α-cristobalite SiO$_2$(101) surface with 4.9 single silanol groups/nm², reaction O-AlH2(NMe3)* + NH3 → O-AlH(NH2)(NMe3)* + H2 (co-reactant's ligand exchange; following O-H* + AlH3(NMe3) → O-AlH2(NMe3)* + H2; the grafted Al is bonded to one O of the surface), in-plane supercell area of 1.63 nm²; r²SCAN+rVV10; ε$_{HOMO}$ of the product slab relative to the vacuum level after removal of any volatile product -6.12 eV; E$_{LUMO}$ − E$_{vac}$ of the slab after reaction, with any gaseous byproduct removed -0.78 eV; reaction-induced change in the cell's outward surface dipole, with any gaseous byproduct removed, relative to the surface before the step 0.19 e Å